First-principles data

Task: estimate the DFT-PBEsol result for In<sub>5</sub>Al<sub>3</sub>Pd<sub>2</sub>Ce in Cm, no. 8.
Answer: D<sub>calc</sub> 7.396 g/cm^3, mean NN distance 2.677 angstrom, unit-cell parameter a 12.16 angstrom, length of lattice vector b 4.676 angstrom, length of lattice vector c 9.388 angstrom and lattice angle β of the conventional cell 122.0 degrees

Task: estimate the hybrid DFT (HSE06) result for AlGa<sub>4</sub>Sc<sub>3</sub>As<sub>8</sub> in Pm, no. 6.
Answer: D<sub>calc</sub> 4.297 g/cm^3, mean NN distance 2.493 angstrom, unit-cell parameter a 6.821 angstrom, length of lattice vector b 4.101 angstrom, length of lattice vector c 14.37 angstrom and lattice angle β of the conventional cell 90.07 degrees

Task: estimate the DFT (r2SCAN) result for Fe<sub>2</sub>RuCaBa<sub>2</sub>O<sub>9</sub> in P-3m1, no. 164.
Answer: D<sub>calc</sub> 6.093 g/cm^3, mean NN distance 2.113 angstrom, unit-cell parameter a 5.574 angstrom, length of lattice vector c 6.801 angstrom, mean bond length at the Ba site for 12-fold coordination 2.800 angstrom and mean bond length at the Ca site for 12-fold coordination 2.752 angstrom

Task: estimate the DFT-PBEsol result for Fe<sub>4</sub>ZrSiGe in Cmmm, no. 65.
Answer: D<sub>calc</sub> 7.825 g/cm^3, mean NN distance 2.369 angstrom, unit-cell parameter a 9.676 angstrom, length of lattice vector b 9.818 angstrom, length of lattice vector c 3.711 angstrom and mean bond length at the Si site for 6-fold coordination 2.309 angstrom